Simulation summary

crystal  symmetry  system  theory  remark  result
tetragonal CsGaF4  No. 123  -  PBEsol  -  highest zone-centre vibration of the computed cell 597.7 cm⁻¹
Sr4PbTeSe4  I4/m  -  PBEsol  -  highest zone-centre vibration of the computed cell 150.8 cm⁻¹; energy of mixing from Sr4PbSe5 and Sr4PbTe5 in the I4/m structure 7.907 meV/atom
orthorhombic K2PdTe2  No. 71  -  r²SCAN  -  highest zone-centre vibration of the computed cell 192.5 cm⁻¹
orthorhombic In5As3SO2  No. 25  -  PBEsol  -  highest zone-centre vibration of the computed cell 498.5 cm⁻¹
tetragonal PtMn  No. 123  +1.5% equibiaxial strain in (110)  PET-OMat-S (machine-learned potential)  -  highest zone-centre vibration of the computed cell 228.7 cm⁻¹
monoclinic CuAgN2C2O2  No. 12  -  MACE-MPA-0+D3(BJ) (machine-learned potential)  doubtful: it relaxed to a cell whose proportions differ from the given one's by over 8%  highest zone-centre vibration of the computed cell 2084 cm⁻¹; energy of mixing from AgNCO and CuNCO in the Cmcm structure -2.017 meV/atom
monoclinic WGaS4  No. 12  -  r²SCAN  doubtful: differences from other cells or methods may come from unequal k-meshes, smearings or other settings  highest zone-centre vibration of the computed cell 456.3 cm⁻¹
Zr2N2O  C2/m  -  MACE-MPA-0 (machine-learned potential)  -  highest zone-centre vibration of the computed cell 593.5 cm⁻¹
monoclinic Fr2KIBr2  No. 12  -  r²SCAN  -  highest zone-centre vibration of the computed cell 125.1 cm⁻¹; energy of mixing from Fr2KI3 and Fr2KBr3 in the P-3m1 structure 5.711 meV/atom
BaSrPb2O6  I-42m  -  HSE06  -  highest zone-centre vibration of the computed cell 663.1 cm⁻¹
monoclinic Au2CdSiSe2STe  No. 8  -  HSE06  -  highest zone-centre vibration of the computed cell 508.3 cm⁻¹; energy of mixing from Au2CdSiS3Te and Au2CdSiSe3Te in the Cm structure 0.760 meV/atom
tetragonal MnCdTe2  No. 115  -  B1WC  -  highest zone-centre vibration of the computed cell 189.8 cm⁻¹; largest spin moment on one atom 4.437 μB
tetragonal ordered K0.25Rb0.75MgBi  No. 107  -  HSE06  -  highest zone-centre vibration of the computed cell 247.2 cm⁻¹; energy of mixing from RbMgBi and KMgBi in the P4/nmm structure 1.269 meV/atom
Zr2PtSe3STe2  Cm  -  rVV10  -  highest zone-centre vibration of the computed cell 352.2 cm⁻¹
Ca5Cd  P4/mmm  -  PET-OMat-S (machine-learned potential)  -  highest zone-centre vibration of the computed cell 162.4 cm⁻¹
orthorhombic Co4AlGa2Ge  No. 47  -  HSE06  doubtful  highest zone-centre vibration of the computed cell 337.2 cm⁻¹
A15 Nb3Rh  -  -  r²SCAN  -  highest zone-centre vibration of the computed cell 302.0 cm⁻¹; Poisson's ratio (Hill average) 0.309; longitudinal speed of sound in a polycrystal 6.040 km/s; transverse speed of sound in a polycrystal 3.173 km/s; elastic Debye temperature 410.6 K
orthorhombic AlOCl  No. 59  -  PBEsol+D3(BJ)  -  highest zone-centre vibration of the computed cell 815.4 cm⁻¹
trigonal CaMg2N2  No. 164  -  r²SCAN  -  highest zone-centre vibration of the computed cell 542.4 cm⁻¹
orthorhombic AuCNS  No. 58  -  PET-OMAD-S+D3(BJ) (machine-learned potential)  -  highest zone-centre vibration of the computed cell 2174 cm⁻¹
monoclinic SrZrO3  No. 11  -  r²SCAN+D3(BJ)-ATM  -  highest zone-centre vibration of the computed cell 771.0 cm⁻¹
orthorhombic ordered Al0.5Ga0.5N  No. 65  -  vdW-DF3-opt2  -  highest zone-centre vibration of the computed cell 757.2 cm⁻¹; energy of mixing from GaN and AlN in the P42/mnm structure 7.840 meV/atom
BN  F-43m  -  LDA  -  highest zone-centre vibration of the computed cell 1169 cm⁻¹
NaAlHfPbO6  R3  -  HSE06  -  highest zone-centre vibration of the computed cell 749.2 cm⁻¹; energy of mixing from NaAlPb2O6 and NaAlHf2O6 in the R3 structure 5.678 meV/atom
monoclinic GaAl3PNAs2  No. 8  -  r²SCAN  -  highest zone-centre vibration of the computed cell 542.5 cm⁻¹; energy of mixing from GaAl3N2As2 and GaAl3P2As2 in the Cmm2 structure 27.35 meV/atom
tetragonal InGaAlBP4  No. 82  -  r²SCAN+D3(BJ)  -  highest zone-centre vibration of the computed cell 620.8 cm⁻¹; energy of mixing from Ga2AlBP4 and In2AlBP4 in the I-42m structure 5.805 meV/atom
orthorhombic ordered Zr3Se1.5S0.5  No. 38  -  r²SCAN+D3(BJ)  -  highest zone-centre vibration of the computed cell 292.4 cm⁻¹; energy of mixing from Zr3Se2 and Zr3S2 in the I4/mmm structure 9.305 meV/atom
tetragonal CdSiN2  No. 122  -  r²SCAN  -  highest zone-centre vibration of the computed cell 921.3 cm⁻¹
monoclinic CuScW2O8  No. 15  -  SevenNet-0+D3(BJ) (machine-learned potential)  -  highest zone-centre vibration of the computed cell 803.5 cm⁻¹
monoclinic ordered Ba0.5Ca0.5S2  No. 13  -  HSE06  -  highest zone-centre vibration of the computed cell 494.2 cm⁻¹
tetragonal Y2GeMoO8  No. 82  -  HSE06  -  highest zone-centre vibration of the computed cell 917.5 cm⁻¹
monoclinic Zn2HgSe2Te  No. 8  -  r²SCAN  -  highest zone-centre vibration of the computed cell 210.5 cm⁻¹